* ScHfCu (I4mm), (110) surface, 11.1 Å film: r2SCAN+SOC work function 3.42 eV
* Hf4FeGa (P4/mcc), (101) surface, 8.3 Å film: PBEsol work function 3.91 eV
* TaRuFeAl(110) surface (F-43m, no. 216), 8.5 Å slab: r²SCAN work function 4.76 eV
* Zr4TiZn5(101) surface (P4/mmm, no. 123), 12.7 Å slab: vdW-DF-cx work function 3.24 eV
* Hf3Zr2C5(110) surface (I4/mmm, no. 139), 9.3 Å slab: vdW-DF3-opt1 work function 4.20 eV
* SrPd2GaSi(100) surface (P4/nmm, no. 129), 4.3 Å slab: LDA work function 3.64 eV
* zinc indium selenide (ZnIn2Se4), Cu_Zn center in a sheet, on 1 of 4 sublattice sites: PBEsol (remark: doubtful) work function 6.28 eV
* SrSnS2(100) surface (Pmn2_1, no. 31), 6.2 Å slab: HSE06 work function 3.30 eV
* RhPt3(11-20) surface (R-3m, no. 166), 4.1 Å slab: HSE06 work function 5.09 eV
* La2Cu3Si(10-10) surface (P6_3/mmc, no. 194), 14.3 Å slab: r²SCAN work function 2.50 eV
* BaCuSn(110) surface (C2/m, no. 12), 8.3 Å slab: PBEsol work function 2.59 eV
* Y4CoAg (C2/c), (110) surface, 13.5 Å film: rMS-RPBEl work function 2.99 eV
* Fe2CoNi(11-20) surface (R3m, no. 160), 7.4 Å slab: LDA (remark: doubtful: the cells may differ in a second way, such as a distortion that only some of them made, so their differences needn't come from the stated change) work function 3.96 eV
* NiCuS4, sheet: PBEsol work function 4.99 eV
* BaPd2Al5 (Immm), (010) surface, 11.0 Å film: r²SCAN work function 3.47 eV
* PdZrAs2(100) surface (P4/nmm, no. 129), 13.5 Å slab: r²SCAN work function 4.55 eV
* Na2PtSe2 (Cmc21), (100) surface, 5.6 Å film: PBEsol work function 3.98 eV
* RhPt2Sn4 (R-3m), (10-11) surface, 3.6 Å film: mBEEF (remark: doubtful: the k-mesh, or the interpolation on it, may be too coarse) work function 4.55 eV
* La2Rh2Bi (P4/mbm), (100) surface, 11.5 Å film: HSE06 work function 2.64 eV
* Ga3Bi (P63/mmc), (10-10) surface, 17.1 Å film: PBEsol work function 4.10 eV
* CoGaGe (F-43m), (110) surface, 7.9 Å film: PBEsol work function 4.64 eV
* YRuSn2, (001) film, about 11 Å thick, orientation given in the ordered crystal's axes, with indium in place of the outermost tin: r²SCAN work function 4.03 eV
* Zr4TiIn3(100) surface (I4/mmm, no. 139), 6.5 Å slab: HSE03 work function 3.80 eV
* Co2PtSi2(100) surface (P4/mbm, no. 127), 9.9 Å slab: PBEsol+SOC work function 4.91 eV